According to r²SCAN+rVV10 with HSE06 band edges, substitutional hydrogen on the antimony site in aluminium antimonide [F-43m] (remark: a charge may not be stable) has a ZPL energy for hole capture by the -1 charge state of 0.96 eV, a relaxation energy for hole capture in charge state -1 of 0.50 eV, an average phonon energy for hole capture in charge state -1 of 22 meV, a lower bound on the Huang–Rhys factor S for hole capture in charge state -1 of 22.6, a crossing-point barrier for nonradiative multiphonon hole capture by the center in charge state -1 of 0.10 eV and a 300 K emission peak width (FWHM) for capture of a VBM hole by the -1 charge state of 0.39 eV.